ωB97X-D3(BJ) run on transition state of the gas-phase ligand exchange Sb(N(CH3)2)3 + SiH2Cl2 → Sb(N(CH3)2)2Cl + SiH2ClN(CH3)2, singlet-state reaction finished: absolute value of the imaginary frequency = 150 cm⁻¹, Σq_Hirshfeld (atoms of reactant 1) = 0.25 e
ωB97X-D3(BJ) run on saddle point for the gas-phase MoOCl3 + Zn(C2H5)2 → MoO(C2H5)Cl2 + Zn(C2H5)Cl ligand-exchange reaction, via the spin-doublet route finished: absolute value of the imaginary frequency = 73 cm⁻¹, Σq_Hirshfeld (atoms of reactant 1) = 0.07 e, summed atomic spin populations Σρ_spin of the reactant 1 fragment = 1.00
ωB97X-D3(BJ) run on transition state of the gas-phase abstraction Ru(chd)(CO)3 + O → Ru(cyclo[CH2CHCHCHCHCH])(CO)3 + OH, triplet path; chd: 1,3-cyclohexadiene finished: absolute value of the imaginary frequency = 1664 cm⁻¹, length of the additional Ru-O bond between the two reactants = 1.99 Å, Mayer bond order (MBO) of the additional Ru–O bond linking the reactants = 0.86, Σq_Hirshfeld (atoms of reactant 1) = 0.35 e, summed atomic spin populations Σρ_spin of the reactant 1 fragment = 1.33
ωB97X-D3(BJ) run on transition state for formation of Ti(SiCl3)(CH3)Cl2 and HCl from Ti(CH3)Cl3 and SiHCl3 by homogeneous vapor-phase silylation, singlet-state reaction finished: absolute value of the imaginary frequency = 504 cm⁻¹, length of the additional Ti-H bond between the two reactants = 1.97 Å, Mayer bond order (MBO) of the additional Ti–H bond linking the reactants = 0.18, Σq_Hirshfeld (atoms of reactant 1) = 0.00 e
B3LYP-D4/C-PCM run on TS1 of aqueous Ti-N scission by NH3 in the surface-oxidised Ti nitride cluster model Ti(OH)3-NHTi(OH)3, 3 further explicit waters, etchant at 1 mol/L, a path on which the metal first binds the new group; at this point: Ti-N forms finished: absolute value of the imaginary frequency = 90 cm⁻¹, bond-forming Ti–N distance = 2.739 Å
ωB97X-D3(BJ) run on the transition state of the gas-phase ligand exchange VCl4 + SiH2Cl2 → VHCl3 + SiHCl3, doublet path finished: absolute value of the imaginary frequency = 84 cm⁻¹, length of the additional V-Si bond between the two reactants = 3.02 Å, Mayer bond order (MBO) of the additional V–Si bond linking the reactants = 0.22, Σq_Hirshfeld (atoms of reactant 1) = 0.05 e, summed atomic spin populations Σρ_spin of the reactant 1 fragment = 1.01
ωB97X-D3(BJ) run on transition state of the gas-phase abstraction MoH2Cp2 + F → MoHCp2 + HF, via the spin-doublet route finished: absolute value of the imaginary frequency = 678 cm⁻¹, length of the additional Mo-F bond between the two reactants = 2.60 Å, Mayer bond order (MBO) of the additional Mo–F bond linking the reactants = 0.36, Σq_Hirshfeld (atoms of reactant 1) = 0.44 e, summed atomic spin populations Σρ_spin of the reactant 1 fragment = 0.83
ωB97X-D3(BJ) run on TS for gas-phase protolytic ligand exchange between ZrCl4 and HN(CH3)2 forming Zr(N(CH3)2)Cl3 with release of HCl, singlet-state reaction finished: absolute value of the imaginary frequency = 48 cm⁻¹, Σq_Hirshfeld (atoms of reactant 1) = -0.09 e
ωB97X-D3(BJ) run on the transition state of the gas-phase protolysis Sc(acac)3 + HCl → Sc(acac)2Cl + Hacac, singlet path; Hacac: acetylacetone (enol), acac: acetylacetonate finished: absolute value of the imaginary frequency = 186 cm⁻¹, Σq_Hirshfeld (atoms of reactant 1) = 0.21 e
ωB97X-D3(BJ) run on transition state of the gas-phase ligand exchange Ir(acac)(CO)2 + GeH4 → IrH(CO)2 + GeH3OC(CH3)(CHC(CH3)(O)), singlet path; acac: acetylacetonate finished: absolute value of the imaginary frequency = 68 cm⁻¹, length of the additional Ir-Ge bond between the two reactants = 2.95 Å, Mayer bond order (MBO) of the additional Ir–Ge bond linking the reactants = 0.19, Σq_Hirshfeld (atoms of reactant 1) = -0.03 e
ωB97X-D3(BJ) run on transition state of the gas-phase abstraction Cu(Me-amd) + CH3 → Cu(CH3NC(CH3)NCH2) + CH4, doublet path; Me-amd: N,N'-dimethylacetamidinate finished: absolute value of the imaginary frequency = 1410 cm⁻¹, length of the additional Cu-C bond between the two reactants = 2.03 Å, Mayer bond order (MBO) of the additional Cu–C bond linking the reactants = 0.60, Σq_Hirshfeld (atoms of reactant 1) = 0.13 e, summed atomic spin populations Σρ_spin of the reactant 1 fragment = 0.79
ωB97X-D3(BJ) run on TS of the protolysis SiH2Cl2(g) + CH3CH2OH(g) → SiH2ClOCH2CH3(g) + HCl(g), singlet-state reaction finished: absolute value of the imaginary frequency = 198 cm⁻¹, Σq_Hirshfeld (atoms of reactant 1) = -0.25 e
B3LYP-D4/C-PCM run on first transition state in the aqueous cleavage of the Ge-O bond of GeH2(GeH3)-OH (a cluster model of germanium) by HF, 3 further explicit waters, etchant at 1 mol/L, associative path; at this point: Ge-F forms and 4 H transfers finished: absolute value of the imaginary frequency = 386 cm⁻¹
ωB97X-D3(BJ) run on saddle point for the gas-phase Nb(CH3)3Cl2 + Zn(C2H5)2 → Nb(C2H5)(CH3)3Cl + Zn(C2H5)Cl ligand-exchange reaction, singlet-state reaction finished: absolute value of the imaginary frequency = 57 cm⁻¹, length of the additional Nb-Zn bond between the two reactants = 2.79 Å, Mayer bond order (MBO) of the additional Nb–Zn bond linking the reactants = 0.16, length of the additional Nb-H bond between the two reactants = 2.35 Å, Mayer bond order (MBO) of the additional Nb–H bond linking the reactants = 0.12, length of the additional C-Zn bond between the two reactants = 2.31 Å
ωB97X-D3(BJ) run on the transition state of the gas-phase abstraction ScCp2Cl + SiCl3 → ScCp2 + SiCl4, doublet path finished: absolute value of the imaginary frequency = 49 cm⁻¹, length of the additional Sc-Cl bond between the two reactants = 2.65 Å, Mayer bond order (MBO) of the additional Sc–Cl bond linking the reactants = 0.49, length of the additional Sc-Si bond between the two reactants = 2.71 Å, Mayer bond order (MBO) of the additional Sc–Si bond linking the reactants = 0.41, Σq_Hirshfeld (atoms of reactant 1) = 0.07 e
ωB97X-D3(BJ) run on the transition state of the gas-phase protolysis TaF5 + PH3 → Ta(PH2)F4 + HF, singlet path finished: absolute value of the imaginary frequency = 617 cm⁻¹, Σq_Hirshfeld (atoms of reactant 1) = -0.13 e
ωB97X-D3(BJ) run on TS of the protolysis SiH2ClOH(g) + H2O(g) → SiH2(OH)2(g) + HCl(g), singlet-state reaction finished: absolute value of the imaginary frequency = 131 cm⁻¹, Σq_Hirshfeld (atoms of reactant 1) = -0.28 e
ωB97X-V run on transition state of the gas-phase protolysis Ru(acac)2(CO)2 + HI → Ru(acac)I(CO)2 + Hacac, singlet path; Hacac: acetylacetone (enol), acac: acetylacetonate finished: absolute value of the imaginary frequency = 109 cm⁻¹, Σq_Hirshfeld (atoms of reactant 1) = 0.33 e